According to HSE06, GeSiS2Se2 (C2) has a calculated smallest direct gap of 2.926 eV and a hole mass (harmonic mean over directions) of 1.239 m_e. According to HISS, Cd6S3Se2Te (P3m1, #156) has a calculated smallest direct gap of 1.104 eV and a hole mass (harmonic mean over directions) of 0.355 m_e. At the WC level, ordered Mg0.875Hg0.125O (Cmmm, #65) shows a calculated smallest direct gap of 2.139 eV. At the HSE06 level, ordered Sc0.2In0.6Al0.2N (R3m, #160) (+1% uniaxial strain along [1-100]) shows a calculated smallest direct gap of 1.453 eV, an energy relative to the unstrained cell of 0.753 meV/atom and a uniaxial stress, positive in tension of 1.709 GPa.